Computed values

A Li dopant on a Ta site (LiTa) in Ta₂GaC MAX phase (space group P6₃/mmc) (on 1 of 16 sublattice sites) was studied in HSE06, where its density of states within about 0.4 eV of the Fermi level equals 0.256 states/eV per atom.
Within rMS-RPBEl, Cd₅STe₂Se₂ (space group Cm) is found to have a density of states within about 0.4 eV of the Fermi level of 0.221 states/eV per atom.
A neutral N interstitial in MgLaPt (space group P31m) (27-atom cell) was studied in SCAN+rVV10, where its density of states within about 0.4 eV of the Fermi level equals 0.618 states/eV per atom.
Pd₁₃In₃ (space group Amm2) was studied in HSE06, where its density of states within about 0.4 eV of the Fermi level equals 0.469 states/eV per atom.